DFT results

Q: What does HISS give for GeO2 (P1)?
A: The calculated smallest direct gap is 6.948 eV.
Measurements on GeO2 (rutile, P42/mnm) find a band gap of 4.68 eV.